Simulation summary

Compound  Space group  System  Method  Remark  Result
monoclinic HfO2  P21/c  Sr on Hf's site next to Ta on Hf's site, charge -1, atom: Sr with 7 O at 2.28 to 2.46 Å, part of the defect  HSE06 ΔSCF on r2SCAN geometries  such values missed their lab check, which had only other elements  Sr 3d core-level binding energy shift relative to substitutional Sr on the Hf site in charge state -2 0.33 eV
HfZrO4  Pc  F on O's site next to Sr on Hf's site, polar orthorhombic phase, Hf and Zr in alternate (001) planes, charge -1, on the O site with 2 Hf at 2.04 to 2.13 Å and 1 Zr at 2.17 Å, atom: Sr with 1 F at 2.26 Å and 7 O at 2.31 to 3.08 Å, part of the defect  HSE06 ΔSCF on r2SCAN geometries  such values missed their lab check, which had only other elements  Sr 3d core-level binding energy shift relative to substitutional Sr on the Hf site in charge state -2 0.45 eV
tetragonal SrTiO3  I4/mcm  La on Sr's site next to a vacancy of Ti, charge -3, atom: Sr with 12 O at 2.52 to 3.05 Å, 3.2 Å from the defect  r2SCAN ΔSCF  such values missed their lab check, which had only other elements  Sr 3d core-level shift relative to the perfect crystal 0.07 eV; initial-state component of the strontium 3d XPS chemical shift, referenced to the defect-free host 0.08 eV; final-state term of the Sr 3d CLS (referenced to the defect-free bulk) -0.01 eV
monoclinic ZrO2  P21/c  Nb on Zr's site next to Sr on Zr's site, charge -1, atom: Sr with 7 O at 2.28 to 2.45 Å, part of the defect  PBEsol ΔSCF on r2SCAN geometries  such values missed their lab check, which had only other elements  Sr 3d core-level binding energy shift relative to substitutional Sr on the Zr site in charge state -2 0.26 eV